With r2SCAN meta-GGA, we obtain for Y2IrInC (space group P4/mmm, no. 123) an unscreened plasma frequency of 5.10 eV, a Fermi-surface rms average of v_F of 6.72 ×10⁵ m/s, a resistivity–mean free path product (ρλ) of 13.3 ×10⁻¹⁶ Ω m², a plasma frequency along the direction where it is lowest of 4.61 eV, a largest principal value of ω_p of 5.95 eV and a product of resistivity and electron mean free path along the most favourable axis of 10.1 ×10⁻¹⁶ Ω m².

Calculations on Hf3Ti4Bi2 (space group C2/m) with r2SCAN meta-GGA yield an unscreened plasma frequency of 1.75 eV, a Fermi-surface rms average of v_F of 1.96 ×10⁵ m/s, a resistivity–mean free path product (ρλ) of 33.7 ×10⁻¹⁶ Ω m², a plasma frequency along the direction where it is lowest of 1.39 eV, a largest principal value of ω_p of 2.23 eV and a product of resistivity and electron mean free path along the most favourable axis of 21.8 ×10⁻¹⁶ Ω m².

With r2SCAN meta-GGA, we obtain for BaAu4In3 (space group P4/mmm, no. 123) an unscreened plasma frequency of 5.03 eV, a Fermi-surface rms average of v_F of 8.14 ×10⁵ m/s, a resistivity–mean free path product (ρλ) of 16.8 ×10⁻¹⁶ Ω m², a plasma frequency along the direction where it is lowest of 3.94 eV, a largest principal value of ω_p of 5.49 eV and a product of resistivity and electron mean free path along the most favourable axis of 14.5 ×10⁻¹⁶ Ω m².

With r2SCAN meta-GGA, we obtain for T2 phase W5SiB2 an unscreened plasma frequency of 5.02 eV, a Fermi-surface rms average of v_F of 4.99 ×10⁵ m/s, a resistivity–mean free path product (ρλ) of 10.4 ×10⁻¹⁶ Ω m², a plasma frequency along the direction where it is lowest of 4.92 eV, a largest principal value of ω_p of 5.21 eV and a product of resistivity and electron mean free path along the most favourable axis of 9.58 ×10⁻¹⁶ Ω m².

With r2SCAN meta-GGA, we obtain for SrCa2Rh3O8 (space group R3m, no. 160) an unscreened plasma frequency of 0.35 eV, a Fermi-surface rms average of v_F of 1.08 ×10⁵ m/s, a resistivity–mean free path product (ρλ) of 474 ×10⁻¹⁶ Ω m², a plasma frequency along the direction where it is lowest of 0.05 eV, a largest principal value of ω_p of 0.43 eV and a product of resistivity and electron mean free path along the most favourable axis of 322 ×10⁻¹⁶ Ω m².

With r2SCAN meta-GGA, we obtain for ScZr2Ga6 (space group P6/mmm, no. 191) an unscreened plasma frequency of 3.74 eV, a Fermi-surface rms average of v_F of 5.31 ×10⁵ m/s, a resistivity–mean free path product (ρλ) of 19.7 ×10⁻¹⁶ Ω m², a plasma frequency along the direction where it is lowest of 3.16 eV, a largest principal value of ω_p of 4.00 eV and a product of resistivity and electron mean free path along the most favourable axis of 17.0 ×10⁻¹⁶ Ω m².

With r2SCAN meta-GGA, we obtain for TmB2C2 (space group P4/mbm, no. 127) an unscreened plasma frequency of 5.27 eV, a Fermi-surface rms average of v_F of 7.88 ×10⁵ m/s, a resistivity–mean free path product (ρλ) of 15.2 ×10⁻¹⁶ Ω m², a plasma frequency along the direction where it is lowest of 5.11 eV, a largest principal value of ω_p of 5.36 eV and a product of resistivity and electron mean free path along the most favourable axis of 14.6 ×10⁻¹⁶ Ω m².

With r2SCAN meta-GGA, we obtain for La2MgSn2 (space group P4/mbm) an unscreened plasma frequency of 2.20 eV, a Fermi-surface rms average of v_F of 3.59 ×10⁵ m/s, a resistivity–mean free path product (ρλ) of 38.3 ×10⁻¹⁶ Ω m², a plasma frequency along the direction where it is lowest of 2.08 eV, a largest principal value of ω_p of 2.41 eV and a product of resistivity and electron mean free path along the most favourable axis of 33.4 ×10⁻¹⁶ Ω m².

With r2SCAN meta-GGA, we obtain for La5B2O2N4 (space group C2/m, no. 12) an unscreened plasma frequency of 2.68 eV, a Fermi-surface rms average of v_F of 4.38 ×10⁵ m/s, a resistivity–mean free path product (ρλ) of 31.2 ×10⁻¹⁶ Ω m², a plasma frequency along the direction where it is lowest of 1.85 eV, a largest principal value of ω_p of 3.51 eV and a product of resistivity and electron mean free path along the most favourable axis of 19.4 ×10⁻¹⁶ Ω m².

Calculations on Y6As3P2S (space group C2/m) with r2SCAN meta-GGA yield an unscreened plasma frequency of 3.33 eV, a Fermi-surface rms average of v_F of 7.86 ×10⁵ m/s, a resistivity–mean free path product (ρλ) of 36.0 ×10⁻¹⁶ Ω m², a plasma frequency along the direction where it is lowest of 2.90 eV, a largest principal value of ω_p of 3.61 eV and a product of resistivity and electron mean free path along the most favourable axis of 31.7 ×10⁻¹⁶ Ω m².

Calculations on Y8BiAs3Te4 (space group R-3m, no. 166) with r2SCAN+rVV10 yield an unscreened plasma frequency of 3.29 eV, a Fermi-surface rms average of v_F of 5.80 ×10⁵ m/s, a resistivity–mean free path product (ρλ) of 27.6 ×10⁻¹⁶ Ω m², a plasma frequency along the direction where it is lowest of 2.77 eV, a largest principal value of ω_p of 3.52 eV and a product of resistivity and electron mean free path along the most favourable axis of 24.2 ×10⁻¹⁶ Ω m².

With r2SCAN+rVV10, we obtain for AsP (space group P21/m) an unscreened plasma frequency of 0.74 eV, a Fermi-surface rms average of v_F of 2.88 ×10⁵ m/s, a resistivity–mean free path product (ρλ) of 277 ×10⁻¹⁶ Ω m², a plasma frequency along the direction where it is lowest of 0.68 eV, a largest principal value of ω_p of 0.83 eV and a product of resistivity and electron mean free path along the most favourable axis of 214 ×10⁻¹⁶ Ω m².